Calculated properties

LuAuAg (I4mm) by DFT (r2SCAN) → ΔH_f -0.66 eV per atom
TiTa3B4 (Pmm2) by r2SCAN+rVV10 (remark: doubtful: it includes the strain energy of another functional's geometry) → ΔH_f -0.91 eV per atom
Ba2LiIn7 (P-4m2) by DFT (r2SCAN) → ΔH_f -0.52 eV per atom
Hg5Mg2Se7 (R-3m) by DFT (PBEsol) → ΔH_f -0.41 eV per atom
MnAu4Cd3 (I4/mmm) by DFT (r2SCAN) (remark: doubtful: it includes the strain energy of another functional's geometry) → ΔH_f -0.22 eV per atom
Fe4Al (I4/m) by DFT (r2SCAN) → ΔH_f -0.10 eV per atom
CoAsO4 (P2/m) by DFT (PBEsol) (remark: doubtful: it includes the strain energy of another functional's geometry) → ΔH_f -1.14 eV per atom
Cs3OsS4 (I4/mmm) by LAK (remark: doubtful: it includes the strain energy of another functional's geometry) → ΔH_f -0.80 eV per atom
La2Rh4Si4ON (P4/mmm) by hybrid DFT (HSE06) (remark: doubtful: it includes the strain energy of another functional's geometry) → ΔH_f -1.51 eV per atom
Ta2RhPt (Cmmm) by DFT (PBEsol) → ΔH_f -0.57 eV per atom
CaPb2SnTe3S (Pm) by DFT-LDA (remark: doubtful: it includes the strain energy of another functional's geometry) → ΔH_f -0.68 eV per atom
VB3 (R-3m) by hybrid DFT (HSE06) (remark: doubtful: it includes the strain energy of another functional's geometry) → ΔH_f -0.56 eV per atom